First-principles data

At the PBE level, NiAs-type platinum monobismuthide shows a formation energy of -0.3 eV per atom.

According to r2SCAN+rVV10, Hf2Pb (P4/nmm, no. 129) has a formation energy of 0.0 eV per atom.

At the rev-vdW-DF2 level, TlAl3P2S2 (I-4m2) shows a formation energy of -0.8 eV per atom.

At the r2SCAN+rVV10 level, Ba2InO3Cl (P4/nmm) shows a formation energy of -2.7 eV per atom.

According to r2SCAN, RhZnGe (Pnma, no. 62) has a formation energy of -0.4 eV per atom.

At the HSE06+D3 level, CuBe2GaTe4 (I-42m, no. 121) shows a formation energy of -0.4 eV per atom.

At the r2SCAN level, Li2HfN2 (P-3m1, no. 164) shows a formation energy of -1.4 eV per atom.

At the r2SCAN level, Cs3IrF6 (C2/m, no. 12) shows a formation energy of -2.5 eV per atom.

According to r2SCAN+rVV10, NaZnP (P4/nmm, no. 129) has a formation energy of -0.5 eV per atom.

At the r2SCAN level, BaMo2As2 (Immm, no. 71) shows a formation energy of -0.6 eV per atom.

According to r2SCAN, dibasic calcium phosphate (Cc, no. 9) has a formation energy of -2.6 eV per atom. Experiment gives CaHPO4 (triclinic, P-1) a formation enthalpy of -1820 kJ/mol (298 K).

According to vdW-DF3-opt2, La2TeBr2 (P-3m1) has a formation energy of -1.7 eV per atom.

According to r2SCAN, SmPdAu2 (Pmn21) has a formation energy of -0.8 eV per atom.

According to r2SCAN, Ti2Mo5S13 (P63/m, no. 176) has a formation energy of -1.1 eV per atom.

According to r2SCAN, CsPaF6 (Cmme, no. 67) has a formation energy of -3.9 eV per atom.

At the PBE level, CoNiGa2Ge (P3m1, no. 156) shows a formation energy of -0.3 eV per atom.